Calculated properties

otherwise clean, 2×1-reconstructed (001) face of silicon with rebonded steps of type SB, reaction SiH2Cl* → SiH2* + Cl* (decomposition of an adsorbed fragment; the group's Cl moves to a surface Si atom that is three or more bonds from its site, and its Si atom bonds to a surface Si atom that is bonded to its site) at two neighbouring rebonded atoms at a step's foot (Si-SiH2Cl and Si-Cl), periodic surface cell, 4.73 nm²
functional: rev-vdW-DF2//r2SCAN+rVV10
remark: r2SCAN+rVV10 missed its lab check on barriers; a bare dimer is flat rather than buckled in some state; its electronic state is in doubt; the steps were kept buckled, though a level form with spins is lower in some methods
reaction barrier: 0.94 eV
activation energy for the back reaction: 1.25 eV

rutile SnO2, Ta_i, each chemical potential set to the energy per atom of the pure element
functional: HSE
remark: a lower state may be missing; an unsure finite-size correction; a hybrid suits this metal reservoir poorly; not checked against measurements
defect formation enthalpy with the Fermi energy at midgap: -3.94 eV
stable charge state q at midgap EF: 5 e
charge-state +5 formation energy (EF at the VB maximum): -11.10 eV

InN, P_N, defect charge q = 0, n_def = 1 × 10^20 cm^-3, T = 300 K, RTA solution
functional: HSE06 (partly with r2SCAN force constants) + T-matrix and Boltzmann transport
remark: the same calculation in r2SCAN missed its lab check
frequency up to which the spectral thermal conductivity integrates to 50% of κ_lat: 1.9 THz
phonon mean free path at 50% cumulative thermal conductivity: 240 nm

amorphous MoO3 with 4.1 OH/nm² (model of the native oxide on Mo), tricarbonyl(trimethylenemethane)ruthenium adsorbed on a full inhibitor layer of 3-hexyne (bound by hexyne + H* → C6H11*; 2.7 per nm²), less one molecule per cell,, lateral cell area 1.46 nm², under 10 Pa of gas
functional: transition-state theory on optB88-vdW//r2SCAN+rVV10
remark: not checked against measurements; one patch of a glass that a learned potential made; with estimated vibrations
base-10 logarithm of the equilibrium fractional coverage of the intact adsorbate at 250 °C, without reactions: -4.3

low-density non-crystalline InGaZnO4 (mass density 5.53 g/cm³), O atom (bonded to 2 In and 1 Zn; 3.43 Å from the defect) at an O vacancy (charge 0; the missing O was bonded to 1 In, 2 Ga and 1 Zn; nearest metals Zn at 1.5 Å, Ga at 1.7 Å, Ga at 2.3 Å, In at 2.4 Å and Ga at 3.7 Å)
functional: r²SCAN
remark: such values missed their lab check; a learned potential made the glass
¹⁷O quadrupolar coupling constant C_Q: 5.04 MHz
electric field gradient asymmetry parameter: 0.70

adsorbate-free Bi-terminated Si(001) surface with 2×1 periodicity, reaction 2 Bi (top layer) → Bi2(g) + a dimer vacancy (desorption of a group V dimer) at the two atoms of one dimer (bare Bi and bare Bi), periodic surface cell, 2.36 nm²
functional: r2SCAN+rVV10
remark: for the first to leave a perfect terrace
ΔZPE of reaction (to separated products): -0.06 eV

Tl-substituted InGaZnO4 (R3m, 25% of the Ga sublattice, 3.1×10²¹ cm⁻³), gallium and zinc occupying different crystal layers, neutral dopant superlattice, r2SCAN cell parameters of the undoped host, SOC excluded
functional: r²SCAN
remark: not checked against measurements
dopant-induced VB edge shift (host-core reference): 0.031 eV
band-unfolding weight of the VBM state: 94 %
Tl share of the VB edge: 0.3 %
CBM shift upon doping, with host-core alignment: -0.325 eV
fraction of spectral weight preserved at the conduction band edge: 95 %
Tl contribution to the conduction band minimum: 14 %

NiAl (space group Pm-3m), under uniaxial tension along [111], all other stress components relaxed
functional: r²SCAN
remark: past the first instability in r2SCAN
min. Ni-Al distance at max. stress (neighbors defined at zero strain): 2.45 Å
maximum Ni–Al bond length at peak stress (bonds as defined in the unstrained crystal): 3.10 Å
shortest Ni–Ni bond length at peak stress among bonds present in the unstrained crystal: 3.03 Å
largest separation of initially neighboring nickel atoms at the highest stress reached: 3.03 Å
shortest Al–Al bond length at peak stress among bonds present in the unstrained crystal: 3.03 Å
largest separation of initially neighboring aluminum atoms at the highest stress reached: 3.03 Å

rutile TiO2 (space group P42/mnm), V_Ti, charge -1, spin 1/2, about C1 symmetry, nucleus: Ti with 6 O at 1.80 to 2.37 Å, 3.23 Å from the atom with the most spin
functional: PBEsol on HSE06 geometries
remark: this charge is never the stable one; the state is in doubt
isotropic HFCC of titanium-47: 0.39 MHz
titanium-47 axial hyperfine parameter b, defined by A∥ = a + 2b: -0.42 MHz
e²qQ/h of ⁴⁷Ti: 26.6 MHz
local spin population from Voronoi analysis: 0.000 electrons

Ga dangling bond (backed by three N) with added F near the interface of Al2SiO5 on GaN(0001), 0.8 Å deep in GaN, interface 1, Ga-face (0001) GaN/Al2SiO5
functional: HSE
remark: one site in one model; the site was built around H, so may be tight; a lower structure may be missing; the passivant also bonds to other atoms; not checked against measurements
passivation reaction energy relative to F2 molecules, with the Fermi level at GaN midgap (negative if exothermic): -3.25 eV
passivation reaction energy (negative if exothermic) from HF, releasing 1/2 H2 (Fermi level at mid-gap of GaN): -0.35 eV

O⁻ + IrCl3⁺ ion-pair channel of gas-phase IrOCl3 under electron impact
functional: PBE0-D3(BJ)//ωB97X-D3(BJ)
remark: not checked against measurements; a ground state's spin is unsure
reaction threshold energy from thermochemistry at 0 K: 11.78 eV

GaAl7N8 (space group Cm), Cl_N, ordered alloy, 4b site with 3 Al and 1 Ga nearest neighbors at an average distance of 1.90 Å
functional: DD-RSH-CAM
double donor level (2+/+) above Ev: 4.92 eV
double donor level (2+/+) below Ec: 1.06 eV
donor level (+/0) above Ev: 5.24 eV
donor level (+/0) below Ec: 0.74 eV